At the r2SCAN+rVV10 level, CrIMnSeTe (space group Pnma, no. 62) shows a largest atomic moment of 4.44 μB, a magnetisation of 0.73 T and a lead of parallel spins over the best other order of 9.9 meV per magnetic atom.
According to r2SCAN+rVV10, AgS3SrY (space group C2/m, no. 12) has a density of 4.52 g/cm³, an energy above competing phases of 42 meV/atom and a cohesive energy of 4.97 eV/atom.